DFT results

a stack of MoSe2, MoSe2 and WSe2 (bottom to top) in AbA BcB CaC stacking, sites lettered from the bottom, anions in capitals, strained to a common lattice | r²SCAN+rVV10 (remark: not checked against measurements) | interlayer electron transfer from layer 1 up to layer 2 1.42 ×10¹² cm⁻² | interlayer electron transfer from layer 2 up to layer 3 0.46 ×10¹² cm⁻²